Computed values

MnNa5O4 (#31), (001)-layered antiferromagnetic order by DFT (PBE) → maximum site-projected spin moment 3.370 μ_B, energy relative to the FM-initialized state -3.10 meV per Mn atom
C2GeTi (#186), (0001) in-plane biaxial strain of +0.8% by DFT (PBEsol) → E_strained − E_unstrained 1.909 meV/atom, mean in-plane stress (negative in compression) 2.929 GPa